| Crystal | Space group | System | Theory | Remark | Result |
|---|---|---|---|---|---|
| NaAg₃C₄N₄S₄ | P1 | - | GGA-PBEsol | - | formation enthalpy 0.12 eV/atom |
| YRhZn₄ | F-43m | - | HLE17 | - | onset energy of strong light absorption (abs. coeff. 10/μm) 0.797 eV; reflectance at 589 nm 59.83 %; n(589 nm) 2.508; extinction coefficient at 589 nm 3.559; n(193 nm) 0.872; extinction coefficient at 193 nm 2.260 |
| Nb₄S₆TeSe | Pm | - | r2SCAN+D3(BJ) | - | DOS within ~0.4 eV of EF 0.646 states/eV per atom |
| MgCd₂SSe₂ | Imm2 | - | PET-OMat-S (machine-learned potential) | - | isotropic shear modulus μ (Hill approximation) 16.67 GPa; E_Hill 44.79 GPa; isotropic Poisson ratio (VRH) 0.344; longitudinal sound speed in the polycrystalline material 3.980 km s⁻¹; transverse sound velocity vt of the polycrystalline aggregate 1.943 km s⁻¹; Debye temperature ΘD from the average sound velocity 215.2 K |
| La₂NiAl₄Si₂ | I4/mmm | - | PBEsol+DMFT | - | largest long-lived d-shell local moment in the paramagnetic state 0.003 μB; highest instantaneous on-site magnetic moment of the d electrons 0.961 μB; quasiparticle mass renormalisation 1.015 |
| HfPdNiAl | P-6m2 | - | rSCAN | - | formation enthalpy -0.74 eV/atom |
| alpha-TiPt | - | +1.5% strain applied along the [010] axis | r²SCAN | - | reflectance at 589 nm 48.06 %; n(589 nm) 3.186; extinction coefficient at 589 nm 2.648; n(193 nm) 1.617; extinction coefficient at 193 nm 2.402 |
| C₄H₄N₈ | P2₁/c | pressure: 0.5 GPa | r2SCAN+D3(BJ) | doubtful | mh* (harmonic average over directions) 3.250 m_e |
| ZrTiNi₂Au₂Al₂ | P3m1 | - | MS-PBEl | - | formation enthalpy -0.64 eV/atom |
| Si₅S₆ | C2/m | - | r²SCAN | - | DOS within ~0.4 eV of EF 0.279 states/eV per atom |
| TiNiZn4Cd2 | P4/mmm | - | GGA-PBEsol | - | mean atomic volume 15.1 Å^3/atom |
| Fe₃SiTe₂ | P6₃/mmc | - | r2SCAN+rVV10 | - | DOS within ~0.4 eV of EF 0.451 states/eV per atom; spin polarization near the Fermi level 3.03 %; isotropic shear modulus μ (Hill approximation) 23.76 GPa; E_Hill 62.26 GPa; C11 159.8 GPa; C12 96.72 GPa |
| Pb₂SnSi₃C₆ | P1 | - | r2SCAN+rVV10+SOC | - | mean atomic volume 13.9 Å^3/atom |
| MgZr₂ScRu₂ | I4mm | - | v2-sregTM | - | DOS within ~0.4 eV of EF 0.627 states/eV per atom |
| La₄Ru₃Cu | Pmm2 | - | PET-OMat-S (machine-learned potential) | - | isotropic shear modulus μ (Hill approximation) 17.08 GPa; E_Hill 47.01 GPa; isotropic Poisson ratio (VRH) 0.376; longitudinal sound speed in the polycrystalline material 3.279 km s⁻¹; transverse sound velocity vt of the polycrystalline aggregate 1.462 km s⁻¹; Debye temperature ΘD from the average sound velocity 170.4 K |
| BaVSe₃ | Pm-3m | - | revTPSS | - | net magnetization 0.23 μ_B/atom |
| Cu4O3 | I41/amd | -2.4% biaxial strain in the (110) plane, other dimensions held | r²SCAN | - | average nearest-neighbor distance 1.830 Å; minimum distance from Cu to its nearest neighbors 1.800 Å; maximum distance from Cu to its first-shell neighbors 1.945 Å |
| Li₂MgSiS₄ | I-4 | +2% biaxial strain parallel to (001) | GGA-PBEsol | - | mh* (harmonic average over directions) 1.205 m_e; strain energy Es 1.557 meV/atom; mean in-plane stress σ∥ (positive = tensile) 0.645 GPa |
| Ba₂Na₄Sn₂SeS₅Te₂ | Cm | - | HLE16 | doubtful | electron band mass 1.60 m_e |
| Nb₄CdC₂As | P-6m2 | - | PET-OMAD-S (machine-learned potential) | - | bulk elastic modulus 150 GPa |
| BaCuBiS₃ | P2₁/m | +1.5% [010] uniaxial strain, lateral dimensions fixed | HSE | - | theoretical smallest direct gap 1.800 eV |
| SrPbHgO2Cl2 | Cm | - | r²SCAN | - | formation enthalpy -1.76 eV/atom |
| CaIrIn | Pnma | - | vdW-DF-cx | - | formation enthalpy -0.41 eV/atom |
| Y2Au5P2 | P4/mmm | - | PET-OMat-S (machine-learned potential) | without LO-TO splitting | highest phonon wavenumber at q = 0 (without LO–TO splitting) 361 1/cm |
| Ti2Cu3 | P4/nmm | +3.38% shear strain between [100] and [001] | HSE | - | theoretical bandgap energy 0.00 eV |
| Sc2Zn | I4/mmm | - | GGA-PBEsol | - | C13 55.89 GPa; C33 96.09 GPa; C44 61.74 GPa; isotropic Poisson ratio (VRH) 0.252; longitudinal sound speed in the polycrystalline material 5.410 km s⁻¹; transverse sound velocity vt of the polycrystalline aggregate 3.117 km s⁻¹ |
| Cd₂Zn₂SSe₃ | P3m1 | - | r²SCAN | - | C13 40.00 GPa; C33 113.1 GPa; C44 16.41 GPa; isotropic Poisson ratio (VRH) 0.345; longitudinal sound speed in the polycrystalline material 4.078 km s⁻¹; transverse sound velocity vt of the polycrystalline aggregate 1.984 km s⁻¹ |
| TeSe₂ | P4₁2₁2 | - | LDA | - | mean atomic volume 28.0 Å^3/atom |
| NaCdF₃ | Pm-3m | - | PBEsol+D3(BJ) | - | isotropic shear modulus μ (Hill approximation) 18.47 GPa; E_Hill 50.79 GPa; C11 134.6 GPa; C12 33.94 GPa; C44 7.98 GPa |
| Pb₃HfTiMnO₉ | P3m1 | - | r²SCAN | - | theoretical bandgap energy 1.93 eV |
| Ca₂TaPt₄Si₃ | P-4m2 | - | MS-B86bl | - | formation enthalpy -0.83 eV/atom |
| HfSn₂Se₆ | R-3 | -2% biaxial strain parallel to (0001) | rev-vdW-DF2 | - | mean atomic volume 25.7 Å^3/atom |